According to r²SCAN, CaCuO₂ (P4/mmm) (temp. 600 K) has a κph ∥ a of 5.6 W/(m K), a phonon thermal conductivity along b of 5.6 W/(m K) and a lattice part of the thermal conductivity along c of 3.6 W/(m K). At the r²SCAN level, yavapaiite-type BaGeO₈P₂ (C2/m) (temp. 600 K) shows a lattice component of thermal conductivity (κl) of 1.9 W/(m K), a κL (isotopically pure) of 1.9 W/(m K), a lattice contribution to the thermal conductivity with 100 nm grains of 1.7 W/(m K), a lattice heat diffusivity of 0.69 mm²/s, a CV/V of 2.74 MJ/(m³ K) and an anharmonic phonon line width in % of frequency (heat-capacity-weighted average) of 4.6. At the r²SCAN level, indium(II) sulfide (Pnnm) (temp. 600 K) shows a lattice component of thermal conductivity (κl) of 3.0 W/(m K), a κL (isotopically pure) of 3.0 W/(m K), a lattice contribution to the thermal conductivity with 100 nm grains of 1.9 W/(m K), a lattice heat diffusivity of 1.8 mm²/s, a CV/V of 1.63 MJ/(m³ K) and an anharmonic phonon line width in % of frequency (heat-capacity-weighted average) of 3.7. At the r²SCAN level, double perovskite HoO₆RuSr₂ (temp. 300 K) shows a κph ∥ a of 3.2 W/(m K), a phonon thermal conductivity along b of 3.2 W/(m K) and a lattice part of the thermal conductivity along c of 3.3 W/(m K). At the r2SCAN+rVV10 level, Sr4SbAsO (I4mm) (at 300 K) shows a κph ∥ a of 2.3 W/(m K), a phonon thermal conductivity along b of 2.3 W/(m K) and a lattice part of the thermal conductivity along c of 1.6 W/(m K). According to r²SCAN, Ca₃HfN₆Zr₂ (C2/m) (temp. 600 K) has a lattice component of thermal conductivity (κl) of 4.2 W/(m K), a κL (isotopically pure) of 4.2 W/(m K), a lattice contribution to the thermal conductivity with 100 nm grains of 3.4 W/(m K), a lattice heat diffusivity of 1.4 mm²/s, a CV/V of 2.95 MJ/(m³ K) and an anharmonic phonon line width in % of frequency (heat-capacity-weighted average) of 5.4. At the r2SCAN+U level, F₅Fe₆O₇ (C2) (temp. 300 K) shows a lattice component of thermal conductivity (κl) of 6.3 W/(m K), a κL (isotopically pure) of 6.3 W/(m K), a lattice contribution to the thermal conductivity with 100 nm grains of 4.6 W/(m K), a lattice heat diffusivity of 2.1 mm²/s, a CV/V of 3.00 MJ/(m³ K) and an anharmonic phonon line width in % of frequency (heat-capacity-weighted average) of 2.1. At the r²SCAN level, ErNaO₂ (R3̄m) (temp. 600 K) shows a κph ∥ a of 5.9 W/(m K), a phonon thermal conductivity along b of 5.9 W/(m K) and a lattice part of the thermal conductivity along c of 2.1 W/(m K). According to r²SCAN, Ba₃In₂O₁₁Zn₅ (F4̄3m) (temp. 600 K) has a lattice component of thermal conductivity (κl) of 1.7 W/(m K), a κL (isotopically pure) of 1.7 W/(m K), a lattice contribution to the thermal conductivity with 100 nm grains of 1.4 W/(m K), a lattice heat diffusivity of 0.61 mm²/s, a CV/V of 2.78 MJ/(m³ K) and an anharmonic phonon line width in % of frequency (heat-capacity-weighted average) of 6.3. At the r2SCAN+U level, MnO₆SbSr₂ (I4/m) (temp. 600 K) shows a κph ∥ a of 2.5 W/(m K), a phonon thermal conductivity along b of 2.5 W/(m K) and a lattice part of the thermal conductivity along c of 2.2 W/(m K). According to r²SCAN, lithium orthothioborate (Pnma) (temp. 300 K) has a lattice component of thermal conductivity (κl) of 3.0 W/(m K), a κL (isotopically pure) of 3.0 W/(m K), a lattice contribution to the thermal conductivity with 100 nm grains of 2.2 W/(m K), a lattice heat diffusivity of 1.6 mm²/s, a CV/V of 1.85 MJ/(m³ K) and an anharmonic phonon line width in % of frequency (heat-capacity-weighted average) of 3.0. At the r²SCAN level, CaGeO₆W (P3̄1c) (temp. 600 K) shows a κph ∥ a of 3.1 W/(m K), a phonon thermal conductivity along b of 3.1 W/(m K) and a lattice part of the thermal conductivity along c of 1.6 W/(m K). At the r2SCAN+rVV10 level, AsBiOSr₄ (I4mm) (temp. 300 K) shows a κph ∥ a of 2.1 W/(m K), a phonon thermal conductivity along b of 2.1 W/(m K) and a lattice part of the thermal conductivity along c of 1.5 W/(m K). At the r2SCAN+rVV10 level, Er6CoBr10 (P-1) (at 600 K) shows a lattice component of thermal conductivity (κl) of 0.48 W/(m K), a κL (isotopically pure) of 0.48 W/(m K), a lattice contribution to the thermal conductivity with 100 nm grains of 0.42 W/(m K), a lattice heat diffusivity of 0.34 mm²/s, a CV/V of 1.41 MJ/(m³ K) and an anharmonic phonon line width in % of frequency (heat-capacity-weighted average) of 5.5. At the r²SCAN level, LaY7O12 (C2/c) (at 600 K) shows a κph ∥ a of 4.1 W/(m K), a phonon thermal conductivity along b of 4.1 W/(m K) and a lattice part of the thermal conductivity along c of 4.1 W/(m K). At the r²SCAN level, monoclinic zinc diarsenide (temp. 300 K) shows a lattice component of thermal conductivity (κl) of 10 W/(m K), a κL (isotopically pure) of 11 W/(m K), a lattice contribution to the thermal conductivity with 100 nm grains of 4.2 W/(m K), a lattice heat diffusivity of 6.2 mm²/s, a CV/V of 1.67 MJ/(m³ K) and an anharmonic phonon line width in % of frequency (heat-capacity-weighted average) of 1.0.